Zn-doped GaP (1×10¹³ cm⁻³) under +0.5% strain
functional: VASP (PBEsol)
remark: the next with an even envelope
splitting to the next level: 26.3 meV

Sb-doped Si with a dopant concentration of 7.5×10¹⁴/cm³ and −0.1% strain
functional: VASP (r2SCAN)
remark: the next with an even envelope
splitting to the next level: 6.32 meV

GaAs with 2.2×10¹³ cm⁻³ Ge at +0.5% strain
functional: effective-mass theory with HSE06 parameters and dopant level
remark: the next with an even envelope
splitting to the next level: 20.8 meV

Cd-doped GaP (3×10¹⁶ cm⁻³) under +0.6% strain
functional: effective-mass theory with HSE06 parameters and dopant level
remark: the next with an even envelope
splitting to the next level: 35.1 meV

Ga-doped Si (2×10¹³ cm⁻³) under +0.38% strain
functional: effective-mass theory with HSE06 parameters and dopant level
remark: the next with an even envelope
splitting to the next level: 27.8 meV

B-doped Si with a dopant concentration of 4×10¹⁴/cm³ and +0.15% strain
functional: VASP (PBEsol)
remark: the next with an even envelope
splitting to the next level: 9.70 meV

Mg-doped GaP (1.5×10¹³ cm⁻³) under +0.5% strain
functional: VASP (r2SCAN)
remark: the next with an even envelope
splitting to the next level: 28.9 meV

GaAs doped with cadmium to a concentration of 1.3×10¹⁴ cm⁻³ at a strain of +0.315%
functional: effective-mass theory with HSE06 parameters and dopant level
remark: the next with an even envelope
splitting to the next level: 13.6 meV

InP with 4×10¹³ cm⁻³ Cd at +0.6% strain
functional: VASP (r2SCAN)
remark: the next with an even envelope
splitting to the next level: 28.2 meV

+0.6%-strained Si:Al with a doping concentration of 1×10¹⁷ cm⁻³
functional: VASP (PBEsol)
remark: the next with an even envelope
splitting to the next level: 28.7 meV

Hg-doped InP (1×10¹⁶ cm⁻³) under −0.08% strain
functional: VASP (r2SCAN)
remark: the next with an even envelope
splitting to the next level: 3.26 meV

GaAs:Zn with [Zn] = 1×10¹⁵ cm⁻³
functional: VASP (PBEsol)
remark: the next with an even envelope
splitting to the next level: 0 meV

Si-doped GaAs (1×10¹⁶ cm⁻³) under −0.4% strain
functional: VASP (r2SCAN)
remark: the next with an even envelope
splitting to the next level: 14.7 meV

InP with 3×10¹³ cm⁻³ Zn at +0.55% strain
functional: VASP (r2SCAN)
remark: the next with an even envelope
splitting to the next level: 25.6 meV

GaP doped with beryllium to a concentration of 1×10¹⁵ cm⁻³ at a strain of +0.39%
functional: effective-mass theory with HSE06 parameters and dopant level
remark: the next with an even envelope
splitting to the next level: 22.4 meV

SiC with 1×10¹⁵ cm⁻³ N at +0.2% strain
functional: VASP (r2SCAN)
remark: the next with an even envelope
splitting to the next level: 30.8 meV

InP with 3×10¹³ cm⁻³ Mg at −0.15% strain
functional: VASP (r2SCAN)
remark: the next with an even envelope
splitting to the next level: 5.87 meV